{"formula": "P21/c monoclinic phase of Hf0.5Zr0.5O2 with Gd dopants at 18.8% of cation sites and charge-neutralizing O vacancies at 4.69% of sites", "case": "cell and ions relaxed to zero stress, single Hf13Zr13Gd6O61 SQS cell", "xc": "PBEsol", "average low-frequency dielectric constant at constant strain": 18.8, "minimum principal value of the static relative permittivity tensor at fixed strain": 16.6, "middle principal static relative permittivity at fixed strain": 19.4, "highest principal component of the static clamped-strain permittivity": 20.5}
{"formula": "a-SiO2 (normal density, bond-switching model)", "case": "one NH3 molecule, saddle-point configuration at one amorphous cell's Si7O7 ring bottleneck, nearest atom 1.94 Å from the center in the gas-free matrix, minimum penetrant–matrix distance H–O 1.79 Å", "xc": "r2SCAN+rVV10", "remark": "the glass is a bond-switching model", "overall charge on the molecule by Bader partitioning [e]": 0.05, "bond length (maximum over the molecule's bonds) [angstrom]": 1.026, "largest single-atom displacement of the glass network [angstrom]": 0.54, "distortion energy of the glass matrix [eV]": 1.73}
{"formula": "osmium monosilicide", "sg": "Pm-3m, no. 221", "case": "substitutional C (C_Si) in the off-centre configuration", "xc": "RPBE + defect scattering theory", "remark": "not checked against measurements; spin-orbit coupling would change it", "specific residual resistivity (dilute limit) [μΩ cm per at.%]": 8.43}
{"formula": "Ru(0001) surface with a 1/4 ML p(2×2) oxygen adlayer in hcp hollow sites", "case": "O atom (bonded to C, and to Ru of the surface; one of 3 alike) of intact adsorbed tricarbonyl(2,3-dimethylbutadiene)ruthenium, surface coverage 0.99 nm⁻²", "xc": "r2SCAN ΔSCF on r2SCAN+rVV10 geometries", "remark": "its lab check passed, but had no case like this; at best metastable, as a reacted form is lower", "O 1s binding energy (referenced to the Fermi level, calibrated to one measured line) [eV]": 531.11}
{"formula": "amorphous Si3N4 with 4.3 NH2 and 4.3 NH per nm²", "case": "methoxo(methyl)bis(methylcyclopentadienyl)hafnium adsorbed on a full inhibitor layer of acetylacetone (enol) (bound by Hacac + NH2* → C5H7O2* + NH3; 3.4 per nm²), 1.16 nm² cell", "xc": "rev-vdW-DF2//r2SCAN+rVV10", "remark": "not checked against measurements; one patch of a glass that a learned potential made; the slab has a lower form", "ΔE_ads for the molecularly adsorbed state (negative = stable) [eV]": -0.72}
{"formula": "Al3Sc", "sg": "Pm-3m", "case": "antisite disorder, long-range order parameter 0.00, where 1 is ordered and 0 random", "xc": "r2SCAN on PBEsol geometries", "remark": "the lattice partly rebuilt itself on relaxing; a cell changed shape, which a film might not allow", "approx. Sc share of PDOS(E_F) [%]": 73, "approx. Al share of PDOS(E_F) [%]": 27}
{"formula": "electron-induced dipolar dissociation of gaseous HOF into F⁻ and OH⁺", "xc": "r2SCAN-D4//ωB97X-D3(BJ)", "remark": "not checked against measurements", "thermochemical threshold E_th(0 K) [eV]": 11.70}
{"formula": "4H-silicon carbide", "case": "vacancy on the C sublattice adjacent to a vacancy on the C sublattice, energetically preferred configuration in each charge state", "xc": "HSE06", "remark": "not checked against measurements", "ΔE_f (q = +2, E_F = E_VBM) at a hydrostatic volume change ΔV/V_0 = -1.5% [meV]": -56, "ΔE_f (q = +2, E_F = E_VBM) at a hydrostatic volume change ΔV/V_0 = +1.5% [meV]": 34, "E_form(ε_biax = -2%) − E_form(ε_biax = 0), (001) plane, q = +2, E_F = E_V [meV]": -604, "E_form(ε_biax = +2%) − E_form(ε_biax = 0), (001) plane, q = +2, E_F = E_V [meV]": 625, "formation energy at -1% strain under [100] uniaxial stress relative to the unstrained crystal, charge state +2, energetically most favourable orientation, Fermi level at the valence band maximum [meV]": -31, "formation energy at +1% strain under [100] uniaxial stress relative to the unstrained crystal, charge state +2, energetically most favourable orientation, Fermi level at the valence band maximum [meV]": 119}
{"formula": "two-atom system of uncharged Ba and Ta in free space", "case": "lowest-energy electronic solution found, vs. two non-interacting atoms", "xc": "scalar-relativistic CCSD(T)", "remark": "not checked against measurements; lacks spin-orbit coupling, which matters here", "potential energy of interaction with the atoms 1.2 Å apart [eV]": 136.9, "potential energy of interaction with the atoms 1.3 Å apart [eV]": 91.83, "potential energy of interaction with the atoms 1.4 Å apart [eV]": 61.11, "potential energy of interaction with the atoms 1.5 Å apart [eV]": 40.83, "potential energy of interaction with the atoms 1.6 Å apart [eV]": 26.96, "potential energy of interaction with the atoms 1.8 Å apart [eV]": 11.30}
{"formula": "short-circuited Fe/BaTiO3/Fe heterostructure (tetragonal P4mm film, all layers (001)-oriented)", "case": "ferroelectric thickness 17 cation layers, TiO2 terminal planes, bcc iron contacts strained to match the film, ideally abrupt interfaces, one domain", "xc": "r2SCAN+rVV10", "remark": "not checked against measurements", "out-of-plane strain ε_33 at the film's midplane (reference: bulk at the same in-plane lattice) [%]": -0.4, "bulk value of the average out-of-plane cation–anion polar shift [angstrom]": 0.14}
{"formula": "amorphous Al2O3 with 7.2 OH per nm²", "case": "tetrakis(dimethylamido)hafnium adsorbed on a full inhibitor layer of ethanol (bound by EtOH + OH* → C2H5O* + H2O; 5.4 per nm²), 1.11 nm² cell", "xc": "transition-state theory on rev-vdW-DF2//r2SCAN+rVV10", "remark": "not checked against measurements; one patch of a glass that a learned potential made; the slab has a lower form; with estimated vibrations", "log10 of the molecular desorption rate constant in s⁻¹ at 150 °C": 12.3}
{"formula": "dissociation of adsorbed CH3CH(CH3)OH into adsorbed CH3C(CH3)OH and H on Ni(111)", "xc": "optB88-vdW//rev-vdW-DF2", "remark": "not checked against measurements", "surface reaction energy ΔE, each adsorbate in its own cell [eV]": 0.20}
{"formula": "reaction MoHCp(CO)* → MoH(Cp)* + CO* on Mo(110)", "xc": "RPBE//rev-vdW-DF2", "remark": "only an estimate, as no saddle converged; further bonds break past the saddle; the top lies below the separated reactants or products", "E_a from the adsorbed reactant [eV]": 0.85}
{"formula": "an O vacancy with added 2 H near the interface of amorphous SiO2 on amorphous InGaZnO4", "case": "6.4 Å into the amorphous InGaZnO4 from interface 1", "xc": "TASK", "remark": "one site in one model; the glass itself may hold the carrier; the passivant doesn't stay bonded at the defect; includes a wider rearrangement of the stack; an unsure charge correction; its depth differs with its charge; the same calculation in HSE06 missed its lab check", "thermodynamic transition level ε(+4/+2) relative to the valence band maximum of amorphous InGaZnO4 [eV]": 2.00}
{"formula": "bcc Mo(110) / MnP-type PtSi(010) junction", "case": "stacking from bottom to top, 14:3 coincidence cell, strain ≤ 2.1%, close-packed rows rotated by 6° from one crystal to the next", "xc": "RPBE", "remark": "the same calculation in r2SCAN missed its lab check; an idealized interface", "work of adhesion between lower Mo and upper PtSi [J/m^2]": 2.94}
{"formula": "two-atom system of uncharged Au and Pb in free space", "case": "lowest electronic state found, unrestricted calculation", "xc": "scalar-relativistic MP2", "remark": "unlike r2SCAN's", "net unpaired electron count at an internuclear distance of 1.5 Å": 1}